First-principles data

1. CuC2N3 (space group Cmcm), +1.2% shear strain between [001] and [100]: DD-RSH-CAM calculated band gap Eg 4.59 eV
2. cubic KNbO3, +3% uniaxial strain along [001], other dimensions held: vdW-DF-C09 calculated band gap Eg 1.32 eV
3. Ti2MnFe (space group No. 225): HISS calculated band gap Eg 0.00 eV
4. Zr3GeO8 (space group No. 121): hybrid DFT (HSE06) calculated band gap Eg 5.77 eV
5. Be2SnPbBi4 (space group No. 82): hybrid DFT (HSE06) calculated band gap Eg 0.00 eV
6. Rh7Ni5 (space group Pmm2): N12 calculated band gap Eg 0.00 eV
7. CrPS3 (space group C2/m): DFT (r2SCAN) calculated band gap Eg 0.00 eV
8. Ti2Sn2S7Se (space group No. 156): r²SCAN+D3(BJ) calculated band gap Eg 0.26 eV
9. Nb7Ru (space group Im-3m), +1.5% uniaxial strain along [001]: DFT (PBEsol) calculated band gap Eg 0.00 eV
10. CaCdMn8As4 (space group No. 10): hybrid DFT (HSE06) calculated band gap Eg 0.00 eV
11. AlIn2Se3 (space group No. 1), +3.6% uniaxial strain along [010]: sX-LDA calculated band gap Eg 1.14 eV
12. rocksalt CdS: DFT (r2SCAN) calculated band gap Eg 0.73 eV; vs expt.: CdS (P63mc): band gap 2.4 eV (bulk)
13. C6H4BBrO2 (space group No. 15), -1.5% biaxial strain in the (001) plane: DD-r²SCANH calculated band gap Eg 6.41 eV
14. Pt2CuAl (space group No. 10), -2% uniaxial strain along [001]: DFT (r2SCAN) calculated band gap Eg 0.00 eV
15. A15 V3Ir (space group No. 223), +4.5% shear strain between [110] and [001]: hybrid DFT (HSE06) calculated band gap Eg 0.00 eV; vs expt.: unstrained V3Ir (A15, Pm-3n): band gap 0 eV (a metal, no gap)
16. ScZrTaO6 (space group P42nm), at 20 GPa: DD-RSH-CAM calculated band gap Eg 6.14 eV